First-principles data

optB88-vdW predicts that Ag substituting for Cu (site 1 of 2) in Au5Cu3 in P4/mmm (16.7% Ag) has a density of states within about 0.4 eV of the Fermi energy of 0.289 states/eV per atom.

HSE06 gives Ba5Ga2Al3Sn in P-6m2, no. 187 (remark: doubtful) a density of states within about 0.4 eV of the Fermi energy of 0.278 states/eV per atom.